First-principles data

r2SCAN+rVV10 gives VB(111) (Cmcm)/AlInN$_2$(110) (Pmc2$_1$) [wurtzite (10-10)] a shortest film–substrate distance of 1.59 Å and a potential step due to the interface dipole of 1.05 eV. r2SCAN+rVV10 gives Tc(0001) (P6$_3$/mmc)/Zr$_2$N$_2$S(0001) (P6$_3$/mmc) a shortest film–substrate distance of 2.10 Å and a potential step due to the interface dipole of 0.57 eV. r2SCAN+rVV10 predicts that Fd-3m Si(111) on R-3c NaNO3(0001) has a shortest film–substrate distance of 1.60 Å. r2SCAN+rVV10 predicts that YSi$_2$(11$\bar{2}$0) (P6/mmm)/SmSI(0001) (R$\bar{3}$m) has a shortest film–substrate distance of 3.41 Å and a potential step due to the interface dipole of 0.00 eV. r2SCAN+rVV10 gives NiAl(111) (Pm$\bar{3}$m)/MoTe$_2$(0001) (P6$_3$/mmc) a shortest film–substrate distance of 2.52 Å and a potential step due to the interface dipole of 0.11 eV. r2SCAN+rVV10 predicts that CoSi$_2$(110) (Fm$\bar{3}$m)/AlP(110) (F$\bar{4}$3m) has a shortest film–substrate distance of 2.29 Å and a potential step due to the interface dipole of 0.37 eV. r2SCAN+rVV10 gives Pnma NiGe(101) on Fm-3m CaF2(111) a shortest film–substrate distance of 2.25 Å and a potential step due to the interface dipole of 0.73 eV. r2SCAN+rVV10 predicts that Ni$_3$P(100) (I$\bar{4}$)/Li$_3$TaO$_4$(001) (C2/c) has a shortest film–substrate distance of 1.89 Å and a potential step due to the interface dipole of 0.98 eV. r2SCAN+rVV10 gives ScAl$_3$(110) (Pm$\bar{3}$m)/La$_2$O$_3$(110) (Ia$\bar{3}$) a shortest film–substrate distance of 1.84 Å and a potential step due to the interface dipole of 2.55 eV. r2SCAN+rVV10 predicts that ScAl$_3$(100) (Pm$\bar{3}$m)/CuGaO$_2$(01$\bar{1}$2) (R$\bar{3}$m) has a shortest film–substrate distance of 1.84 Å and a potential step due to the interface dipole of 0.66 eV. r2SCAN+rVV10 gives P4/mmm FePt(001) on F-43m CdSe(100) a shortest film–substrate distance of 2.51 Å and a potential step due to the interface dipole of -1.63 eV. r2SCAN+rVV10 predicts that HoAs(100) (Fm$\bar{3}$m)/B$_4$C(010) (Cm) has a shortest film–substrate distance of 2.03 Å.